DFT results

amorphous indium gallium zinc oxide with an atomic ratio of In:Ga:Zn = 5:1:3, O atom (neighbours Ga at 1.82 Å (which has 4 O), Zn at 1.99 Å (4 O), In at 2.10 Å (5 O); 2.57 Å from the defect) at an O vacancy (charge +2; the missing O was bonded to 2 In and 1 Ga; nearest metals In at 1.4 Å, In at 2.5 Å, Zn at 2.9 Å, Ga at 3.0 Å and Zn at 3.3 Å) by r²SCAN with half a core hole (remark: such values missed their lab check; a learned potential made the glass; includes a lasting rearrangement of the glass) -> ΔE_onset (O K-edge XAS, relative to the same atom without the defect) -0.63 eV, centre-of-gravity shift of the O K-edge absorption spectrum with respect to the same atom in the defect-free cell -0.01 eV
amorphous InZnO_x (In/Zn = 5/1), O atom (neighbours In at 2.15 Å (which has 5 O), In at 2.19 Å (5 O), In at 2.23 Å (5 O), In at 2.62 Å (5 O); 1.94 Å from the defect) at an O vacancy (charge 0; the missing O was bonded to 4 In; nearest metals In at 2.0 Å, In at 2.1 Å, In at 2.3 Å, In at 2.4 Å and In at 3.5 Å) by LAK with a full core hole on r²SCAN geometries (remark: such values missed their lab check; a learned potential made the glass; it may ionize in a larger cell) -> ΔE_onset (O K-edge XAS, relative to the same atom without the defect) -0.28 eV, centre-of-gravity shift of the O K-edge absorption spectrum with respect to the same atom in the defect-free cell -0.50 eV
amorphous GaZnO_x (Ga/Zn = 1/5), O atom (of a hydroxyl; neighbours Zn at 2.01 Å (which has 4 O), Zn at 2.03 Å (4 O), Zn at 2.07 Å (4 O); H at 0.968 Å; 0.97 Å from the defect) at interstitial H (charge +1; as a hydroxyl; nearest metals Zn at 2.3 Å, Zn at 2.5 Å, Zn at 2.5 Å, Zn at 2.6 Å and Zn at 2.7 Å) by r²SCAN with half a core hole (remark: such values missed their lab check; a learned potential made the glass) -> ΔE_onset (O K-edge XAS, relative to the same atom without the defect) 1.94 eV, centre-of-gravity shift of the O K-edge absorption spectrum with respect to the same atom in the defect-free cell 1.35 eV
amorphous GaZnO_x (Ga/Zn = 2/1), O atom (neighbours Zn at 1.95 Å (which has 4 O), Ga at 2.02 Å (4 O), Zn at 2.05 Å (4 O), Zn at 2.12 Å (4 O); 3.97 Å from the defect) at an O vacancy (charge +2; the missing O was bonded to 3 Ga; nearest metals Ga at 2.5 Å, Ga at 3.3 Å, Zn at 3.3 Å, Zn at 3.4 Å and Ga at 3.5 Å) by r²SCAN with half a core hole (remark: such values missed their lab check; a learned potential made the glass; includes a lasting rearrangement of the glass) -> ΔE_onset (O K-edge XAS, relative to the same atom without the defect) -0.22 eV, centre-of-gravity shift of the O K-edge absorption spectrum with respect to the same atom in the defect-free cell -0.46 eV
amorphous InGaO_x (In/Ga = 2/1), O atom (of a hydroxyl; neighbours Ga at 1.99 Å (which has 5 O), Ga at 2.01 Å (6 O), In at 2.31 Å (6 O); H at 1.022 Å; 1.02 Å from the defect) at interstitial H (charge +1; as a hydroxyl; nearest metals Ga at 2.4 Å, Ga at 2.4 Å, Ga at 2.4 Å, In at 2.8 Å and In at 2.9 Å) by LAK with a full core hole on r²SCAN geometries (remark: such values missed their lab check; a learned potential made the glass) -> ΔE_onset (O K-edge XAS, relative to the same atom without the defect) 1.56 eV, centre-of-gravity shift of the O K-edge absorption spectrum with respect to the same atom in the defect-free cell 1.10 eV
low-density a-InGaZnO4 model with ρ = 5.24 g·cm⁻³, O atom (of a hydroxyl; neighbours Ga at 1.94 Å (which has 4 O), Zn at 2.11 Å (4 O), In at 2.24 Å (6 O); H at 0.974 Å; 0.97 Å from the defect) at interstitial H (charge +1; as a hydroxyl; nearest metals Ga at 2.3 Å, Zn at 2.6 Å, In at 2.6 Å, Zn at 3.1 Å and Zn at 3.4 Å) by LAK with a full core hole on r²SCAN geometries (remark: such values missed their lab check; a learned potential made the glass) -> ΔE_onset (O K-edge XAS, relative to the same atom without the defect) 2.10 eV, centre-of-gravity shift of the O K-edge absorption spectrum with respect to the same atom in the defect-free cell 0.82 eV
amorphous InGaO_x (In/Ga = 3/1), O atom (neighbours In at 2.17 Å (which has 5 O), In at 2.19 Å (5 O), In at 2.26 Å (4 O), In at 2.32 Å (5 O); 2.41 Å from the defect) at an O vacancy (charge 0; the missing O was bonded to 3 In; nearest metals In at 1.6 Å, In at 1.8 Å, In at 2.3 Å, Ga at 3.6 Å and In at 3.8 Å) by r²SCAN with half a core hole (remark: such values missed their lab check; a learned potential made the glass) -> ΔE_onset (O K-edge XAS, relative to the same atom without the defect) -0.44 eV, centre-of-gravity shift of the O K-edge absorption spectrum with respect to the same atom in the defect-free cell -0.29 eV
amorphous indium gallium zinc oxide with an atomic ratio of In:Ga:Zn = 2:1:3, O atom (of a hydroxyl; neighbours Ga at 1.91 Å (which has 4 O), Zn at 2.23 Å (5 O), In at 2.30 Å (6 O); H at 1.012 Å; 1.01 Å from the defect) at interstitial H (charge +1; as a hydroxyl; nearest metals Ga at 2.2 Å, Zn at 2.4 Å, Zn at 2.6 Å, Ga at 2.9 Å and In at 2.9 Å) by r²SCAN with half a core hole (remark: such values missed their lab check; a learned potential made the glass) -> ΔE_onset (O K-edge XAS, relative to the same atom without the defect) 1.80 eV, centre-of-gravity shift of the O K-edge absorption spectrum with respect to the same atom in the defect-free cell 1.18 eV
amorphous Ga2O3, O atom (of a hydroxyl; neighbours Ga at 1.88 Å (which has 4 O), Ga at 1.94 Å (5 O); H at 0.976 Å; 0.98 Å from the defect) at interstitial H (charge +1; as a hydroxyl; nearest metals Ga at 2.4 Å, Ga at 2.5 Å, Ga at 3.0 Å, Ga at 3.1 Å and Ga at 3.2 Å) by r²SCAN with half a core hole (remark: such values missed their lab check; a learned potential made the glass) -> ΔE_onset (O K-edge XAS, relative to the same atom without the defect) 2.86 eV, centre-of-gravity shift of the O K-edge absorption spectrum with respect to the same atom in the defect-free cell 1.50 eV
amorphous In-Zn oxide (In:Zn = 1:1), O atom (of a hydroxyl; neighbours In at 2.08 Å (which has 5 O), In at 2.32 Å (6 O), In at 2.39 Å (6 O); H at 1.013 Å; 1.01 Å from the defect) at interstitial H (charge +1; as a hydroxyl; nearest metals Zn at 2.5 Å, In at 2.6 Å, In at 2.6 Å, In at 2.7 Å and In at 3.1 Å) by r²SCAN with a full core hole (remark: such values missed their lab check; a learned potential made the glass; includes a lasting rearrangement of the glass) -> ΔE_onset (O K-edge XAS, relative to the same atom without the defect) 1.98 eV, centre-of-gravity shift of the O K-edge absorption spectrum with respect to the same atom in the defect-free cell 1.33 eV